{"compound": "Bi3SeS3", "space_group": "P21/m", "system": "(010) surface, 7.7 Å film", "method": "HSEsol", "remark": "doubtful: it includes the strain energy of another functional's geometry", "E_surf [J/m^2]": 0.2}
{"compound": "O3 Sr1 Tc1 (100) surface", "space_group": "C2/m, #12", "system": "12.2 Å film", "method": "MACE-MPA-0+D3(BJ) (machine-learned potential)", "E_surf [J/m^2]": 0.8}
{"compound": "Cr1 Cu2 Na2 Te4 (010) surface", "space_group": "C2/m, #12", "system": "7.9 Å film", "method": "DFT (LDA)", "remark": "doubtful: it includes the strain energy of another functional's geometry", "E_surf [J/m^2]": 0.6}
{"compound": "HfZr2C3", "space_group": "I4/mmm", "system": "(001) surface, 13.9 Å film", "method": "DFT-HSE06", "remark": "doubtful: it includes the strain energy of another functional's geometry", "E_surf [J/m^2]": 1.7}
{"compound": "InAlS2", "space_group": "C2", "system": "(100) surface, 10.0 Å film", "method": "DFT-HSE06", "remark": "doubtful: it includes the strain energy of another functional's geometry", "E_surf [J/m^2]": 0.0}
{"compound": "CaLaZn", "space_group": "I4mm", "system": "(100) surface, 9.0 Å film", "method": "DFT-PBEsol", "E_surf [J/m^2]": 0.9}
{"compound": "Al2 Ca3 Si2 (010) surface", "space_group": "Immm, #71", "system": "6.7 Å film", "method": "DFT-HSE06", "remark": "doubtful: it includes the strain energy of another functional's geometry", "E_surf [J/m^2]": 1.0}
{"compound": "Al5 As1 P2 Sb2 (100) surface", "space_group": "Imm2, #44", "system": "6.1 Å film", "method": "HISS+SOC", "remark": "doubtful: it includes the strain energy of another functional's geometry", "E_surf [J/m^2]": 0.9}
{"compound": "Al5 Ir1 Ni2 Rh2 (112̄0) surface", "space_group": "R3m, #160", "system": "8.3 Å film", "method": "DFT-PBEsol", "E_surf [J/m^2]": 1.9}
{"compound": "V2W7", "space_group": "P-3m1", "system": "(10-10) surface, 3.8 Å film", "method": "DFT-r2SCAN", "E_surf [J/m^2]": 3.5}
{"compound": "NaCl-type americium phosphide (110) surface", "system": "6.0 Å film", "method": "DFT-HSE06", "remark": "doubtful: it includes the strain energy of another functional's geometry", "E_surf [J/m^2]": 1.0}
{"compound": "As1 Pt3 Y1 (100) surface", "space_group": "I4mm, #107", "system": "10.0 Å film", "method": "MS-B86bl", "remark": "doubtful: it includes the strain energy of another functional's geometry", "E_surf [J/m^2]": 1.5}